Computed values

- a-InGaZnO₄ cooled at a rate of 270 × 10¹² K/s, Zn atom (bonded to 4 O; 2.85 Å from the defect) at an O vacancy holding one H (charge +1; as H on metal; the missing O was bonded to 2 In and 1 Ga; nearest metals Ga at 1.9 Å, In at 2.3 Å, In at 2.6 Å, Zn at 2.8 Å and In at 3.1 Å): r2SCAN (remark: not checked against measurements; a learned potential made the glass; without the cell's charged background, about 0.2 eV higher per unit of positive charge; with the core hole its sign may differ) Zn 1s BE shift (initial state only) vs. mean Zn BE of the defect-free film 0.19 eV, Zn 1s BE shift (initial state only, same atom, defective minus pristine) 0.12 eV